{"compound": "V2MoSe6", "space_group": "No. 12", "method": "r2SCAN+rVV10", "ρλ figure of merit along the worst transport axis [×10⁻¹⁶ Ω m²]": 520}
{"compound": "Zr6MnTe2", "space_group": "No. 189", "method": "r²SCAN", "ρλ figure of merit along the worst transport axis [×10⁻¹⁶ Ω m²]": 55.9, "current spin polarisation P [%]": 35}
{"compound": "Sc4IrPd2Sn", "space_group": "No. 166", "method": "r²SCAN", "ρλ figure of merit along the worst transport axis [×10⁻¹⁶ Ω m²]": 23.0}
{"compound": "Rh2IrAu", "space_group": "No. 123", "method": "r²SCAN", "ρλ figure of merit along the worst transport axis [×10⁻¹⁶ Ω m²]": 8.76}